Calculations on PdAg3Zn4 [P4/mmm] with LDA yield a density of states within about 0.2 eV of the Fermi level of 0.278 states/eV per atom.

Calculations on L12 Fe$_3$Ga [Pm$\bar{3}$m] ((001) biaxial strain, ε = +2%) with HSE06 yield a density of states within about 0.2 eV of the Fermi level of 0.443 states/eV per atom, a spin polarisation near the Fermi level of -45.84 %, a largest spin moment on one atom of 3.073 μB, an energy relative to the unstrained cell of -12.74 meV/atom and a mean in-plane stress, positive in tension of -3.593 GPa. When unstrained Fe3Ga (Fm-3m) is measured, the ordered moment is 1.5 μB (for Fe, 298 K, site A).

With HSE06, we obtain for B20 NiSi [P213] (+2.4% uniaxial strain along [001], other dimensions held) a density of states within about 0.2 eV of the Fermi level of 0.234 states/eV per atom, an energy relative to the unstrained cell of 3.793 meV/atom and a uniaxial stress, positive in tension of 4.470 GPa.

Calculations on Zn$_3$STe$_2$ [P$\bar{3}$m1] with vdW-DF-cx yield a density of states within about 0.2 eV of the Fermi level of 0.351 states/eV per atom.

Calculations on HfSn$_2$Te$_6$ [P$\bar{3}$m1] with BEEF-vdW yield a density of states within about 0.2 eV of the Fermi level of 0.358 states/eV per atom.

With HSE06, we obtain for NiCuGaAl [F$\bar{4}$3m] a density of states within about 0.2 eV of the Fermi level of 0.175 states/eV per atom and a mean Fermi velocity of 13.70 10⁵ m/s.

With r2SCAN, we obtain for FeCo$_3$Mn$_4$ [Im$\bar{3}$m] (remark: doubtful) a density of states within about 0.2 eV of the Fermi level of 0.562 states/eV per atom, a spin polarisation near the Fermi level of 77.86 % and a largest spin moment on one atom of 3.255 μB.

With PBEsol, we obtain for Zr$_4$N$_3$ [R$\bar{3}$m] (with the lattice vectors of Ti$_4$N$_3$) a density of states within about 0.2 eV of the Fermi level of 0.433 states/eV per atom.

With MS-PBEl, we obtain for V2NAs [P63/mmc] a density of states within about 0.2 eV of the Fermi level of 0.739 states/eV per atom.

Calculations on VP$_4$ [C2/c] ((100) biaxial strain, ε = -2.4%) with r2SCAN yield a density of states within about 0.2 eV of the Fermi level of 0.421 states/eV per atom, an energy relative to the unstrained cell of 14.21 meV/atom and a mean in-plane stress, positive in tension of -6.340 GPa.

With LDA, we obtain for 3R-NbSe$_2$ [R3m] ((0001) biaxial strain, ε = -1%) a density of states within about 0.2 eV of the Fermi level of 0.852 states/eV per atom, a mean Fermi velocity of 2.685 10⁵ m/s, an energy relative to the unstrained cell of 2.646 meV/atom and a mean in-plane stress, positive in tension of -1.995 GPa.

With LDA, we obtain for CdCu [P$\bar{6}$m2] (with the lattice vectors of AuCu) a density of states within about 0.2 eV of the Fermi level of 0.290 states/eV per atom and a mean Fermi velocity of 11.91 10⁵ m/s.

Calculations on Hf2C [P42/mnm] with MVS yield a density of states within about 0.2 eV of the Fermi level of 0.444 states/eV per atom.

With r2SCAN, we obtain for WNb$_2$ [P$\bar{1}$] a density of states within about 0.2 eV of the Fermi level of 0.956 states/eV per atom.

Calculations on Au$_4$Al [C2/m] (with the lattice vectors of Zn$_4$Al) with PBEsol yield a density of states within about 0.2 eV of the Fermi level of 0.249 states/eV per atom, a Drude plasma energy (mean over directions) of 7.585 eV and a resistivity times mean free path, ρλ (mean over directions) of 10.10 10⁻¹⁶ Ω m².

Calculations on Hf$_2$Al [P6$_3$/mmc] with SCAN+rVV10 yield a density of states within about 0.2 eV of the Fermi level of 0.814 states/eV per atom.

With HSE06, we obtain for WMoGa [I4mm] a density of states within about 0.2 eV of the Fermi level of 0.606 states/eV per atom, a mean Fermi velocity of 4.880 10⁵ m/s, a shear modulus (Hill average) of 102.7 GPa, a Young's modulus (Hill average) of 267.8 GPa, an elastic constant C11 of 367.1 GPa and an elastic constant C12 of 172.0 GPa.

Calculations on NbWAl [I4mm] (with the lattice vectors of VWAl) with PBEsol yield a density of states within about 0.2 eV of the Fermi level of 0.549 states/eV per atom, a mean Fermi velocity of 4.121 10⁵ m/s, a Drude plasma energy (mean over directions) of 4.341 eV, a Drude plasma energy (in the basal plane) of 4.197 eV, a Drude plasma energy (along c) of 4.616 eV and a resistivity times mean free path, ρλ (mean over directions) of 12.62 10⁻¹⁶ Ω m².

With HSE06, we obtain for Hf3ZrCN3 [Pm-3m] a density of states within about 0.2 eV of the Fermi level of 0.206 states/eV per atom.

Calculations on ZrCoZn [Cmcm] with HISS yield a density of states within about 0.2 eV of the Fermi level of 0.382 states/eV per atom, a shear modulus (Hill average) of 70.71 GPa, a Young's modulus (Hill average) of 184.6 GPa, a Poisson's ratio (Hill average) of 0.305, a longitudinal speed of sound in a polycrystal of 5.633 km/s and a transverse speed of sound in a polycrystal of 2.984 km/s.

With rVV10, we obtain for Cu$_2$Br$_3$Cl [Pm] (with the lattice vectors of Ag$_2$Br$_3$Cl) a density of states within about 0.2 eV of the Fermi level of 0.630 states/eV per atom, a spin polarisation near the Fermi level of -9.88 % and a largest spin moment on one atom of 0.420 μB.

Calculations on MgCdPd$_3$Si [R3m] (uniaxial [1$\bar{1}$00] strain of +1.6%, laterally clamped) with LDA yield a density of states within about 0.2 eV of the Fermi level of 0.224 states/eV per atom.

With LDA, we obtain for NbAg$_2$Cu [P4/mmm] (with the lattice vectors of NbRu$_2$Cu) (remark: doubtful: a missing or small moment may come from starting with too little spin, or none) a density of states within about 0.2 eV of the Fermi level of 1.766 states/eV per atom and a mean Fermi velocity of 1.995 10⁵ m/s.

With r2SCAN+D3(BJ), we obtain for Hf2ZrS4Te2 [P3m1] (at 2 GPa) a density of states within about 0.2 eV of the Fermi level of 0.211 states/eV per atom.

With HSE06, we obtain for Zr$_6$PtAg [Pm$\bar{3}$] a density of states within about 0.2 eV of the Fermi level of 0.598 states/eV per atom.

With SOGGA11, we obtain for BaRhSi$_2$ [R$\bar{3}$m] a density of states within about 0.2 eV of the Fermi level of 0.659 states/eV per atom, a mean Fermi velocity of 3.980 10⁵ m/s, a Drude plasma energy (mean over directions) of 4.427 eV, a Drude plasma energy (in the basal plane) of 5.061 eV, a Drude plasma energy (along c) of 2.748 eV and a resistivity times mean free path, ρλ (mean over directions) of 13.74 10⁻¹⁶ Ω m².

With PBEsol, we obtain for Mg$_4$La [I4/m] a density of states within about 0.2 eV of the Fermi level of 0.493 states/eV per atom, a shear modulus (Hill average) of 21.51 GPa, a Young's modulus (Hill average) of 54.03 GPa, an elastic constant C11 of 64.98 GPa, an elastic constant C12 of 26.38 GPa and an elastic constant C13 of 17.65 GPa.

With GAM, we obtain for PbZnSn$_2$Sb$_4$ [I$\bar{4}$] (4.5 GPa) a density of states within about 0.2 eV of the Fermi level of 0.482 states/eV per atom.

With r2SCAN, we obtain for ScZr$_4$ [I4/m] a density of states within about 0.2 eV of the Fermi level of 1.426 states/eV per atom, a Drude plasma energy (mean over directions) of 4.307 eV, a Drude plasma energy (in the basal plane) of 4.275 eV, a Drude plasma energy (along c) of 4.370 eV, a resistivity times mean free path, ρλ (mean over directions) of 9.355 10⁻¹⁶ Ω m² and a resistivity times mean free path, ρλ (in the basal plane) of 9.716 10⁻¹⁶ Ω m².

Calculations on MnPd$_5$ [P$\bar{6}$2m] ([1$\bar{1}$00]–[11$\bar{2}$0] shear strain: +2.25%) with r2SCAN (remark: not the ground state) yield a density of states within about 0.2 eV of the Fermi level of 0.873 states/eV per atom, a spin polarisation near the Fermi level of -36.01 % and a largest spin moment on one atom of 4.241 μB.

With rSCAN, we obtain for Zr$_6$AuGa [Pm$\bar{3}$] a density of states within about 0.2 eV of the Fermi level of 0.890 states/eV per atom.

With optB88-vdW, we obtain for VRuCuZn [F$\bar{4}$3m] a density of states within about 0.2 eV of the Fermi level of 0.977 states/eV per atom, a mean Fermi velocity of 2.835 10⁵ m/s, a spin polarisation near the Fermi level of 18.02 % and a largest spin moment on one atom of 0.696 μB.